DFT results

additional Cl adatom on Mo(110) already carrying 7.1 Cl atoms/nm² (surface cell area 1.12 nm²) was studied in rev-vdW-DF2 (remark: the layer rearranges into a higher form than its reference, and a lower one may exist), where its d_min(Cl–Mo), adsorbate Cl to surface Mo equals 2.47 Å.